First-principles data

r²SCAN predicts that tetragonal LaZnPO (space group P4/nmm) has a √⟨u_c²⟩ of La at 298 K of 0.080 Å, an rms vibrational amplitude of lanthanum in a direction perpendicular to c at 298 K of 0.072 Å, a √⟨u_c²⟩ of Zn at 298 K of 0.107 Å, an rms vibrational amplitude of zinc in a direction perpendicular to c at 298 K of 0.096 Å, a √⟨u_c²⟩ of P at 298 K of 0.089 Å and an rms vibrational amplitude of phosphorus in a direction perpendicular to c at 298 K of 0.088 Å.
HSE06 + SOC gives cubic Hg3BeTe4 (space group P-43m) a carrier concentration n = p in the undoped material at 600 K of 2e+16 cm⁻³ and a carrier concentration n = p in the undoped material at 900 K of 3.1e+17 cm⁻³.
r²SCAN gives delafossite LaCuO2 (space group R-3m) a Fröhlich polaron constant α of conduction electrons of 2.23, a binding energy of the electron polaron of 103 meV, an electron polaron mass of 1.3 m₀ and an effective LO phonon energy ħω_LO of 45 meV.
HSE06 + SOC predicts that negative charge carriers (e⁻) in hexagonal BaCdGe (space group P63/mmc) has a Seebeck coefficient S at T = 600 K and doping concentration 1e+18 cm⁻³ of 0 μV K⁻¹, a Seebeck coefficient S at T = 600 K and doping concentration 1e+19 cm⁻³ of -5 μV K⁻¹, a Seebeck coefficient S at T = 600 K and doping concentration 1e+20 cm⁻³ of -44 μV K⁻¹ and a Seebeck coefficient S at T = 600 K and doping concentration 1e+21 cm⁻³ of -82 μV K⁻¹.
r2SCAN + SOC gives hole transport in vimsite (CaB2O2(OH)4) a Seebeck coefficient S at T = 300 K and doping concentration 1e+18 cm⁻³ of 714 μV K⁻¹, a Seebeck coefficient S at T = 300 K and doping concentration 1e+19 cm⁻³ of 516 μV K⁻¹, a Seebeck coefficient S at T = 300 K and doping concentration 1e+20 cm⁻³ of 321 μV K⁻¹ and a Seebeck coefficient S at T = 300 K and doping concentration 1e+21 cm⁻³ of 149 μV K⁻¹.
r2SCAN+U+rVV10 and HSE06 gives hexagonal CsVI3 (space group P63/mmc) a highest longitudinal-optic (LO) polar mode frequency of 213 cm-1.
r²SCAN gives trigonal KCdZn2(BO3)2F (space group P-31c) a highest phonon frequency ω_max of 1356 cm-1, a frequency of the highest longitudinal optical (LO) mode at the Γ point of 1356 cm-1, an average phonon wavenumber of 431 cm-1, a Debye temperature from the mean lattice vibrational frequency of 826 K, a maximum phonon gap width Δω_max of 286 cm-1 and a zero-point vibrational energy of 80.1 meV atom⁻¹.
HSE06 + SOC predicts that electrons in CaTiS3 (space group Pnma) has a Seebeck coefficient S at T = 300 K and doping concentration 1e+18 cm⁻³ of -582 μV K⁻¹, a Seebeck coefficient S at T = 300 K and doping concentration 1e+19 cm⁻³ of -384 μV K⁻¹, a Seebeck coefficient S at T = 300 K and doping concentration 1e+20 cm⁻³ of -191 μV K⁻¹ and a Seebeck coefficient S at T = 300 K and doping concentration 1e+21 cm⁻³ of -51 μV K⁻¹.